Calculated properties

Task: estimate the r2SCAN result for an extra Rh atom in amorphous SiBCN with 8% H (mean over cells' lowest sites) (remark: not checked against measurements; the glass is a bond-switching model; the guest binds to a flaw of the glass in some cells; charge or spin leaves the guest in some cells; an electronic state is unsure).
Answer: (+1/-1) level relative to the valence band maximum 1.31 eV

Task: estimate the rev-vdW-DF2 result for the reaction Ta(CH3O)5(NH)* → Ta(CH3OH)(CH3O)4N* on N-terminated ε-TaN(10-11) (remark: this method puts whole depositions too far uphill).
Answer: ΔE_r (each adsorbed species calculated separately) 0.64 eV

Q: What does PBEsol ΔSCF on r²SCAN+rVV10 geometries give for a Cl atom (bonded to Mo; Cl-Mo 2.29 Å) of intact adsorbed MoOCl4 on clean m-ZrO2(-111) (coverage 0.75 per nm²) (remark: not checked against measurements; partly dissociated, with a bond stretched by over 18%; less sure, as electrons probably drifted into a level that the hole pulls down)?
A: The Cl 2p3/2 core-electron binding energy shift (ΔCEBE) relative to Cl bound to Mo in an isolated MoOCl4 molecule is -2.19 eV.

Q: What does r2SCAN give for beryllium substituting for boron (BeB) in cubic BAs (in its lowest form at each charge) (remark: not checked against measurements)?
A: The triply degenerate eigenvalue of the elastic dipole tensor (q = -1, E_F = E_v, > 0 for dilatation of the crystal) is 4.8 eV.

Q: What does B3LYP-D4/C-PCM give for the intermediate in the aqueous cleavage of the Y-O bond of Y(OH)2(H2O)-OSi(OH)3 (a cluster model of a silicate of Y) by HF with H3O⁺ (3 further explicit waters, etchant at 1 mol/L, its parts already together, a path on which the metal first binds the new group; at this point: with the bond whole and a new group other than water on the metal)?
A: The Y-O bond distance (bond to the leaving group) is 2.169 Å, the internuclear separation R(Y–F) of the new bond is 2.162 Å and the bond angle between the newly attached and departing groups is 98 °.

Q: What does r²SCAN + one-dimensional multiphonon theory with HSE06 coupling give for vanadium substituting for titanium in rutile TiO2 in P42/mnm (net spin 0 μB at charge +1 and 1 μB at charge 0) (remark: depends on the cell's size; from an extrapolated curve; other routes probably dominate; such values missed their lab check badly, and real capture can be far faster)?
A: The electron trapping cross-section at 300 K, direct multiphonon mechanism, trap charge +1 before capture is 3.1e-16 cm².

Q: What does r²SCAN ΔSCF on HSE06 geometries give for an O atom (bonded to 2 Si at 1.63 to 1.66 Å with an angle of 142°; 3.4 Å from the defect's centre; 1.0 Å into the amorphous SiO2 from the Si0.5Ge0.5/SiO2 interface at the channel's upper face) at a Si dangling bond (backed by two Si and one Ge) (charge 0; spin moment 1 μB; 0.6 Å into the Si0.5Ge0.5 from the Si0.5Ge0.5/SiO2 interface at the channel's upper face) in a stack of HfO2/SiO2 on Si0.5Ge0.5(001) strained to Si (remark: atoms' shifts narrowly missed their lab check; one small model of the interface; the alloy is an ordered stand-in; the mean of any spin-split line)?
A: The ΔBE (O 1s, same atom, with defect minus without) is -0.05 eV.

Q: What does r2SCAN give for an interstitial osmium atom (Os(i)) in TiSi2 in Cmcm?
A: The partial charge on osmium from Bader analysis is -3.51 e, the Os magnetic moment is 0 μ_B, the relaxation volume is 27.9 Å³, the minimum Os-Si distance is 2.22 Å and the minimum Os-Ti distance is 2.78 Å.

Task: estimate the DD-RSH-CAM result for bismuth substituting for gallium (BiGa) in luzonite-type Ga0.75Al0.25As (an ordered alloy).
Answer: full width at half maximum of the emission band at 300 K for electron capture at charge +1 0.20 eV

Q: What does rev-vdW-DF2 give for the reaction Mo((CH3)3CNH)((CH3)3CN)N* + H* → Mo((CH3)3CN)N* + (CH3)3CNH2* on Mo/N-terminated β-Mo2N(001) (remark: this method puts whole depositions too far uphill; the program warned about an electronic state)?
A: The ΔE_r (each adsorbed species calculated separately) is 0.82 eV.

Q: What does PBE0-D3(BJ) on r²SCAN+rVV10 geometries give for the reaction Si-O + H2 → Si-H + H-O of one molecule with one Si-O bond in MgSiO3 in the amorphous state (at one 1.62 Å bond picked for a low product, with the attacked Si bonded to 4 O, and the leaving O to 1 Si and 2 Mg at angles of 91° and 170° to the bond) (remark: a learned potential made the glass)?
A: The calculated gamma-point energy gap of the simulation cell before exposure to the molecule is 6.18 eV, the calculated reactant-state energy gap of the cell at the Gamma point (molecule alongside) is 6.00 eV, the calculated Γ-point band gap of the cell at the transition state is 5.61 eV and the calculated Γ–Γ gap of the periodic cell in the product configuration is 6.47 eV.

Q: What does LAK on r²SCAN geometries give for an O atom (neighbours Ga at 1.83 Å (which has 5 O), Ga at 1.86 Å (4 O), Ga at 1.92 Å (4 O); 2.37 Å from the defect) at an O vacancy holding one H (charge -1; as H on metal; the missing O was bonded to 2 Ga and 1 Zn; nearest metals Ga at 1.4 Å, Ga at 1.8 Å, Zn at 2.8 Å, Ga at 3.2 Å and Ga at 3.3 Å) in amorphous Ga-Zn-O with Ga:Zn = 5:1 (remark: such values missed their lab check; a learned potential made the glass; metals trap two of the electrons)?
A: The electric quadrupole coupling constant C_Q of the O-17 nucleus is 4.96 MHz and the η (EFG) is 0.30.

Task: estimate the RPBE + harmonic transition-state theory on rescaled rev-vdW-DF2 geometries and vibrations result for H diffusion in Rh toward the stepped (211) surface (the most weakly bound atom of an adsorbed layer of 15.5 H atoms/nm² (11 per cell), with the others left on the surface, from its most stable site up to 2.15 Å deep to that on the surface, no tunneling) (remark: not checked against measurements).
Answer: decadic logarithm of the 200 °C rate coefficient in s⁻¹ 10.7, decadic logarithm of the 300 °C rate coefficient in s⁻¹ 11.0 and decadic logarithm of the 400 °C rate coefficient in s⁻¹ 11.3

Q: What does ωB97M-V//ωB97X-D3(BJ) give for the gas-phase ion-pair formation e⁻ + Fe(CO)(NO)2 → Fe(NO)2⁻ + CO⁺ + e⁻ (remark: not checked against measurements; spin-contaminated)?
A: The reaction threshold energy from thermochemistry at 0 K is 13.31 eV.

Task: estimate the PBEsol on HSE06 geometries result for a fluorine–tungsten defect pair (FO–WHf) in ordered Hf0.5Zr0.5O2 in Pc (polar orthorhombic phase, Hf and Zr in alternate (001) planes, charge -1, spin 1, on the O site with 2 Hf and 1 Zr at a mean 2.11 Å, about C1 symmetry, nucleus: W with 5 O at 2.05 to 2.25 Å, 1 F at 2.32 Å and 1 Zr at 2.81 Å, part of the defect and with the most spin).
Answer: net spin within the atom's Voronoi cell 1.380 electrons

Task: estimate the ωB97M-V//r²SCAN+rVV10 result for the ligand transfer F* + AlCl(CH3)2 → CH3* + AlFCl(CH3), which hands CH3 to a top Ga atom (originally bonded to 3 N and 3 F) on 3/4-ML F-covered GaN(0001) (ML = one F per top Ga) (1.40 nm² cell) (remark: not checked against measurements; the polar slab has an unscreened field).
Answer: reaction energy before product desorption, relative to the separated reactants -4.44 eV and E_rxn for the most stable form of the surface found, isolated reactants to isolated products -1.01 eV

Q: What does r²SCAN with semicore states give for a Zn atom (bonded to 4 O at 1.94 to 1.95 Å) in a-InGaZnO (In:Ga:Zn = 1:3:6) (defect-free, quenched sample 6) (remark: such values missed their lab check; a learned potential made the glass)?
A: The ⁶⁷Zn NQCC (C_Q) is 15.9 MHz.

Task: estimate the B3LYP-D4/C-PCM result for the second intermediate in the aqueous cleavage of the Si-O bond of Si(OH)3-OGe(OH)3 (a cluster model of SiGe's oxide) by HF with H3PO4 (3 further explicit waters, etchant at 1 mol/L, its parts already together, associative path; at this point: adduct).
Answer: Si-O bond distance (bond to the leaving group) 1.923 Å, internuclear separation R(Si–F) of the new bond 1.677 Å and bond angle between the newly attached and departing groups 179 °

Q: What does ωB97X-D3(BJ) give for gaseous ScBr2F?
A: The dipole moment is 0.45 D.

Task: estimate the CCSD(T)//ωB97X-D3(BJ) result for the gas-phase dissociation ZrH(NHMe)3 → ZrH(NHMe)2 + NHMe (remark: not checked against measurements).
Answer: dissociation energy at 0 K 4.20 eV

Q: What does HSE06 ΔSCF on r²SCAN+rVV10 geometries give for a surface Si atom (bonded to 2 O and N, and to O of the adsorbate; 1.7 Å below the adsorbate-free surface's top heavy atom) beside reacted O3 (split into O2 (on Si) and H2NO (with NH2 from the slab, with no bond to the surface)) on amorphous Si2N2O terminated with 1.7 NH2, 3.4 OH and 3.4 NH per nm² (coverage 0.85 per nm²) (remark: its lab check passed, but had no case like this; one small patch, and a learned potential made the glass; the surface is metastable, as it has a lower form; other products may be lower)?
A: The binding energy E_b of the silicon 2p3/2 level with respect to the vacuum level of the surface without adsorbates (calibrated to one measured line) is 107.34 eV and the XPS chemical shift of Si 2p3/2 from the substrate component is 0.64 eV.

Q: What does HSE06-D3(BJ)//r²SCAN+rVV10 give for the reaction O-H* + (O)2Ti(OiPr)2* → (O)3Ti(OiPr)* + iPrOH (later ligand exchange; following O-H* + Ti(OiPr)4 → O-Ti(OiPr)3* + iPrOH and then O-H* + O-Ti(OiPr)3* → (O)2Ti(OiPr)2* + iPrOH; the grafted Ti is bonded to two O and one OH of the surface) on hydroxylated α-Al2O3(0001), with 15.3 bridging OH per nm² (1.37 nm² cell) (remark: r2SCAN+rVV10 missed its lab check on barriers)?
A: The forward activation energy E_a (from the initial state) is 0.38 eV, the transition-state energy relative to the adsorbed products is 0.13 eV and the overall barrier E_b (biggest climb from any state to a downstream state, up to and including desorption) is 0.67 eV.

Q: What does r2SCAN give for a Ga atom (bonded to 4 O; 3.61 Å from the defect) at interstitial H (charge +1; as a hydroxyl; nearest metals Ga at 2.3 Å, Zn at 2.6 Å, Zn at 2.6 Å, Ga at 3.1 Å and Zn at 3.1 Å) in amorphous Ga-Zn-O with Ga:Zn = 2:1 (remark: such values missed their lab check; a learned potential made the glass)?
A: The C_Q(⁷¹Ga) is 21.3 MHz and the η (EFG) is 0.46.

Task: estimate the HSE06 (relaxed in HSE06) result for interstitial O in amorphous Ga-Zn-O with an Ga/Zn atomic ratio of 1/1 (at a site where it rests at charge 0 as a peroxide ion, with O bonded to Zn at 1.96 Å, Zn at 2.07 Å, and O bonded to Zn at 2.03 Å, Zn at 2.16 Å, Zn at 2.19 Å, Zn at 2.42 Å, Fermi level at the conduction band minimum, against ½O2) (remark: a learned potential made the glass; not checked against measurements, and a related check on crystals missed; one site in one model; may include the glass's own relaxation).
Answer: energy of formation for charge state 0 0.87 eV and energy of formation for charge state -2 -2.33 eV

Task: estimate the rev-vdW-DF2 result for the reaction SiF2CH3* → SiFCH3* + F* on Si-terminated ZrSi2(021) (axes c < a < b) (remark: not checked against measurements).
Answer: ΔE_r (each adsorbed species calculated separately) 0.10 eV

Task: estimate the PBEsol result for a single adatom of Mg at a step of type A (square microfacet) on Ir(111) (remark: the same calculation in r2SCAN+rVV10 missed its lab check on barriers).
Answer: terrace hopping barrier, upper terrace 0.111 eV, hopping activation energy along the base of the step 0.420 eV, step-descent barrier by hopping, from the upper step edge 0.186 eV and ES barrier for descent by hopping, E_saddle(step) − E_saddle(terrace) 0.182 eV

Task: estimate the HSE06-D3(BJ)//r²SCAN+rVV10 result for the etch step (*O)3SiCl + HCl(g) + H2O(g) → (*O)2SiCl2 + *OH + H2O(g) (HCl breaking the Si-O back bond, with H2O as the proton's relay) on (101) surface of α-cristobalite SiO2 with 4.9 chlorine atoms per square nanometer (1.63 nm² cell) (remark: r2SCAN+rVV10 missed its lab check on barriers).
Answer: E_act (adsorbed reactants → TS) 1.56 eV, E(TS) − E(separated reactants) 0.95 eV and transition-state energy relative to the adsorbed products 0.09 eV

Q: What does DD-r²SCAN give for niobium substituting for germanium (NbGe) in tetragonal GeO2 (net spin 0 μB at charge +1 and 1 μB at charge 0)?
A: The ΔQ (+1/0) is 1.05 amu^½ Å and the largest single-atom relaxation between charge states +1 and 0 is 0.07 Å.

Q: What does rev-vdW-DF2 give for NbCl5* → NbCl4* + Cl* on the Si-terminated NbSi2(10-12) surface with 3.3 N(CH3)2/nm² preadsorbed (1.53 nm² cell) (remark: this method missed its lab check on clean surfaces' barriers; the saddle has no imaginary mode on a rigid slab; the surface itself rearranges; the layer rearranges into a higher form than its reference, and a lower one may exist; the search may have missed a lower arrangement of the layer)?
A: The TS energy vs. gas-phase reactant is -1.37 eV and the coverage-induced shift of the transition-state energy from its clean-surface value, both relative to the gas phase is 0.85 eV.

Q: What does PBEsol give for random substitution of tungsten by platinum in W in Im-3m (12.0 per 100 lattice sites)?
A: The typical nearest-neighbor distance d(Pt–Pt) is 3.10 Å, the typical separation of Pt from its nearest W neighbour is 2.69 Å and the typical nearest-neighbor distance d(W–W) is 2.67 Å.

Task: estimate the r2SCAN result for an O atom (bonded to 3 Zn; to 4 Zn without the defect; 3.64 Å from the defect) at interstitial H (charge -1; as a hydroxyl; nearest metals Zn at 2.5 Å, Zn at 2.5 Å, Zn at 2.6 Å, Zn at 2.6 Å and Zn at 2.9 Å) in amorphous Ga-Zn-O with Ga:Zn = 1:5 (remark: not checked against measurements; a learned potential made the glass; it may ionize in a larger cell; metals trap two of the electrons, and in HSE06 such forms are almost never as stable as charge +1; includes a lasting rearrangement of the glass; without the cell's charged background, about 0.2 eV higher per unit of positive charge; with the core hole its sign may differ).
Answer: initial-state contribution to the O 1s binding energy shift from the average over O atoms in the defect-free film -0.37 eV and defect-induced initial-state shift in the O 1s binding energy of the same atom -0.66 eV

Q: What does r²SCAN+rVV10 give for one C atom on free-standing graphene with a divacancy whose 4 rim atoms are replaced by N and O in turn (at the transition state for passing through) (remark: changing places with one of the sheet's atoms may be far easier)?
A: The guest harmonic frequency ω (highest mode, sheet held rigid) is 1067 1/cm, the 2nd highest harmonic vibrational frequency of the guest (sheet fixed) is 657 1/cm and the harmonic wavenumber of the guest with the sheet held still, 3rd highest mode, negative if imaginary is -195 1/cm.